reduced-density amorphous InGaZnO4 (ρ = 5.24 g cm⁻³), Ga atom (neighbours O at 1.81, 1.81, 1.85 and 1.94 Å; nearest metal Zn at 3.02 Å; 2.34 Å from the defect) at interstitial H (charge +1; as a hydroxyl; nearest metals Ga at 2.3 Å, Zn at 2.6 Å, In at 2.6 Å, Zn at 3.1 Å and Zn at 3.4 Å) / r2SCAN meta-GGA (remark: such values missed their lab check; a learned potential made the glass) / ⁷¹Ga quadrupolar coupling constant C_Q 22.1 MHz / electric field gradient asymmetry parameter 0.19